## KAg3S2 [C2/m]
hybrid DFT (HSE06) results
calculated least direct gap: 1.22 eV

## K2C2O5 [Pmc21, No. 26]
hybrid DFT (HSE06) results
calculated least direct gap: 6.85 eV

## GaInCs2Br6 [Fm-3m, No. 225]
hybrid DFT (HSE06) results
calculated least direct gap: 1.39 eV

## Cs2Li2SiO4 [P-1]
DFT (r2SCAN) results
calculated least direct gap: 4.80 eV